Calculated properties

Task: estimate the HSE06 result for YNb₂Al₄ in No. 139.
Answer: calculated Eg 0.00 eV

Q: What does PBEsol+D3(BJ)+SOC give for MgZnSSe in R3m (+2% biaxial strain in the (10-10) plane)?
A: The calculated Eg is 1.59 eV.